Computed values

elementary step CHNH₂* + * → NH₂* + CH* on Mo(110) | rev-vdW-DF2 | stretched C-N bond length in the TS geometry (bond breaking): 1.93 Å | ν‡ (magnitude of the imaginary frequency, fixed slab): 491 cm⁻¹ | net atomic Bader charges summed over the adsorbate in the transition state: -0.91 e | ZPE difference between transition state and initial state: -0.08 eV
elementary step CH₃NH* + * → CH₃* + NH* on Ru(101̄5) | rev-vdW-DF2 | stretched C-N bond length in the TS geometry (bond breaking): 1.98 Å | ν‡ (magnitude of the imaginary frequency, fixed slab): 579 cm⁻¹ | net atomic Bader charges summed over the adsorbate in the transition state: -0.46 e | ZPE difference between transition state and initial state: -0.14 eV
elementary step CHNH* → CH* + NH* on Si-terminated PtSi(011) (b < a < c setting) | rev-vdW-DF2 | stretched C-N bond length in the TS geometry (bond breaking): 2.13 Å | ν‡ (magnitude of the imaginary frequency, fixed slab): 424 cm⁻¹ | net atomic Bader charges summed over the adsorbate in the transition state: -1.66 e | ZPE difference between transition state and initial state: -0.08 eV
the reaction CH2NH* → CH2* + NH* on Si-terminated NbSi2(10-12) | rev-vdW-DF2 (remark: the surface itself rearranges) | stretched C-N bond length in the TS geometry (bond breaking): 2.01 Å | ν‡ (magnitude of the imaginary frequency, fixed slab): 484 cm⁻¹ | net atomic Bader charges summed over the adsorbate in the transition state: -1.41 e | ZPE difference between transition state and initial state: -0.11 eV
the reaction CH3NH2* → CH3* + NH2* on Al-terminated θ-CuAl2(001) | rev-vdW-DF2 | stretched C-N bond length in the TS geometry (bond breaking): 2.21 Å | ν‡ (magnitude of the imaginary frequency, fixed slab): 531 cm⁻¹ | net atomic Bader charges summed over the adsorbate in the transition state: -0.62 e | ZPE difference between transition state and initial state: -0.18 eV
the reaction CN* → C* + N* on Ir(211) | rev-vdW-DF2 | stretched C-N bond length in the TS geometry (bond breaking): 2.09 Å | ν‡ (magnitude of the imaginary frequency, fixed slab): 371 cm⁻¹ | net atomic Bader charges summed over the adsorbate in the transition state: -1.01 e | ZPE difference between transition state and initial state: -0.04 eV
elementary step CH₃N(C)CHC* + * → CH₃NC* + CHC* on Co(0001) | rev-vdW-DF2 | stretched C-N bond length in the TS geometry (bond breaking): 2.18 Å | ν‡ (magnitude of the imaginary frequency, fixed slab): 351 cm⁻¹ | net atomic Bader charges summed over the adsorbate in the transition state: -1.02 e | ZPE difference between transition state and initial state: -0.11 eV
the reaction CH3N(CH3)CHC* → N(CH3)2* + CHC* on Al/Ni-terminated NiAl(110) | rev-vdW-DF2 | stretched C-N bond length in the TS geometry (bond breaking): 2.55 Å | ν‡ (magnitude of the imaginary frequency, fixed slab): 93 cm⁻¹ | net atomic Bader charges summed over the adsorbate in the transition state: -1.70 e | ZPE difference between transition state and initial state: -0.14 eV